Calculations on In4Te5O (Cm) with r2SCAN meta-GGA (remark: doubtful) yield a hole effective mass mh* harmonically averaged over directions of 0.873 m_e.
With PET-OMAD-S (machine-learned potential), we obtain for hcp Hf (#194) (biaxially strained by -0.75% in the (10-10) plane) (remark: without LO-TO splitting) a highest optical phonon frequency at Γ of 120 cm⁻¹.
Calculations on Ta3Ru2 (#123) (biaxially strained by -0.5% in the (100) plane) with PET-MAD-S 1.6 (machine-learned potential) yield an E(ε) − E(0) of 0.388 meV per atom and an average in-plane stress (tensile positive) of -0.818 GPa.
Calculations on W3Mo (C2/m) (R-3m order) with DFT (PBE) yield a D(E) averaged from about 0.4 eV below to about 0.4 eV above EF of 0.522 states/eV per atom.